HSE run on monoclinic HfO2 (space group P21/c), Mo on Hf's site, charge -3, spin 1/2, about C1 symmetry, nucleus: O with 2 Hf at 1.99 to 2.08 Å and 1 Mo at 2.21 Å, 2.21 Å from the atom with the most spin (remark: this charge is never the stable one) finished: principal ¹⁷O hyperfine value (smallest in size) = 0.60 MHz, principal ¹⁷O hyperfine value (middle in size) = 3.17 MHz, principal ¹⁷O hyperfine value (largest in size) = 5.23 MHz, core-polarization part of the isotropic ¹⁷O hyperfine coupling = 0.22 MHz
HSE run on alpha-quartz SiO₂, Sc_{Si}, charge +1, spin 1, about C1 symmetry, nucleus: O with 2 Si at 1.62 Å, 5.2 Å from the atom with the most spin (remark: a lower, rearranged state exists) finished: principal ¹⁷O hyperfine value (smallest in size) = 7.51 MHz, principal ¹⁷O hyperfine value (middle in size) = 7.59 MHz, principal ¹⁷O hyperfine value (largest in size) = -21.5 MHz, core-polarization part of the isotropic ¹⁷O hyperfine coupling = 8.03 MHz
HSE run on alpha-Al₂O₃, As_{O}, charge 0, spin 1/2, about C2 symmetry, nucleus: O with 4 Al at 1.88 to 1.98 Å, 2.77 Å from the atom with the most spin, mean of 2 alike finished: principal ¹⁷O hyperfine value (smallest in size) = -43.1 MHz, principal ¹⁷O hyperfine value (middle in size) = -43.2 MHz, principal ¹⁷O hyperfine value (largest in size) = -70.7 MHz, core-polarization part of the isotropic ¹⁷O hyperfine coupling = 6.83 MHz